Simulation summary

compound; case; theory; remark; core-level Ga 2p3/2 binding energy (from the vacuum level of the adsorbate-free surface, calibrated to one measured line) [eV]
pristine GaN (101̄0) facet; "surface Ga atom (bonded to 3 N, and to P of the adsorbate; 0.1 Å below the adsorbate-free surface's top heavy atom) beside intact adsorbed PH3, coverage 1.01 per nm²"; HSE06 ΔSCF on r2SCAN+rVV10 geometries; "its lab check passed, but had no case like this; its calibration, in a metal, may not carry over"; 1121.95